formula; space group; case; functional; remark; result
(100) AsBa2N3 surface; Cmcm; -; r²SCAN; -; surface energy per unit area 0.48 J m-2
GaV12O30; Pmm2; -; r²SCAN; the magnetic order is undecided; "largest local moment 0.19 μ_B; magnetization 0.02 T; magnitude of the spin polarisation of the Fermi-level density of states 56 %; energy of the lowest non-ferromagnetic order relative to the ferromagnetic state 0.0 meV per magnetic atom"
Co3S5Ti; C2/m; -; r2SCAN+rVV10; -; "largest local moment 2.06 μ_B; magnetization 0.06 T; magnitude of the spin polarisation of the Fermi-level density of states 22 %; energy of the lowest non-ferromagnetic order relative to the ferromagnetic state -46 meV per magnetic atom"
C2Ca9Sb2Te; P-3m1; -; r²SCAN; -; net magnetic moment μ 0.00 μB per atom
Co3Ni; P63/mmc; -; PBEsol+DMFT at 600 K with a fixed double counting, paramagnetic; -; "DMFT gap in the paramagnetic phase 0.0 eV; DMFT quasiparticle mass enhancement m*/mb 2.32; Sommerfeld parameter γ per f.u. in dynamical mean-field theory (DMFT) 87.8 mJ/(mol K²); largest equal-time local moment along one axis in DMFT 1.64 μ_B; largest screened local moment along one axis from paramagnetic DMFT 0.87 μ_B"
Nb12Mn3Sn; Fm-3; -; r²SCAN; -; "largest local moment 3.39 μ_B; magnetization 0.18 T; magnitude of the spin polarisation of the Fermi-level density of states 20 %; energy of the lowest non-ferromagnetic order relative to the ferromagnetic state 73 meV per magnetic atom"
H4O16Si9; I-4; -; r2SCAN+rVV10; -; "ρ 1.93 g/cc; signed distance to the hull of all other phases (positive above) 52 meV atom⁻¹; atomization energy per atom 5.87 eV atom⁻¹"
Li4Tl2BiSb; P63/mmc; -; r2SCAN+rVV10; -; bulk elastic modulus 32 GPa
CrNbO5; C2; -; r2SCAN+U+rVV10; -; enthalpy of formation -2.31 eV atom⁻¹
GaN6Ta3; R-3; -; r²SCAN; -; net magnetic moment μ 0.00 μB per atom
Co8Ge; R-3; -; r²SCAN; -; bulk elastic modulus 189 GPa
CuO5Sr4; Cmcm; -; r²SCAN; -; theoretical VBM–CBM gap 1.23 eV
BaCu2Te2; I4/mmm; -; r2SCAN+rVV10; -; "ρ 6.78 g/cc; atomization energy per atom 3.90 eV atom⁻¹"
Co4PtRh5; Amm2; -; r²SCAN; -; enthalpy of formation -0.01 eV atom⁻¹
CsGeScSe4; I-4; -; G0W0 with the Bethe-Salpeter equation (from r2SCAN); -; "lowest G₀W₀-BSE excitation energy at Q = 0 3.06 eV; theoretical binding energy of the exciton associated with the optical gap 0.94 eV"
O7Se2Tl2; P1; -; r²SCAN; -; net magnetic moment μ 0.00 μB per atom
GaHgITe2; Cm; -; r2SCAN+rVV10; -; "ρ 6.29 g/cc; signed distance to the hull of all other phases (positive above) 14 meV atom⁻¹; atomization energy per atom 2.40 eV atom⁻¹"
AgBi2RbSn; Pnma; -; r²SCAN; -; "ρ 7.13 g/cc; signed distance to the hull of all other phases (positive above) 52 meV atom⁻¹; atomization energy per atom 2.45 eV atom⁻¹; density of states at the Fermi energy 0.15 per eV per atom"
Y3MoN5; P21/m; -; r²SCAN; -; net magnetic moment μ 0.00 μB per atom
Al4GePt; I41/amd; ISPIN = 1; r²SCAN; -; "ρ 5.84 g/cc; atomization energy per atom 4.51 eV atom⁻¹; density of states at the Fermi energy 0.163 per eV per atom"
RuSiO4; P-421m; -; r²SCAN; -; volume per atom 9.1 Å^3/atom
CoCuMgNiSe4; P21/m; -; r2SCAN+rVV10; the magnetic order is undecided; net magnetic moment μ 0.14 μB per atom
(010) C5Nb5Zr surface; C2/m; -; r²SCAN; -; E_vac − EF 3.59 eV
BaMgP2Zn; Pnma; -; r²SCAN; -; volume per atom 22.6 Å^3/atom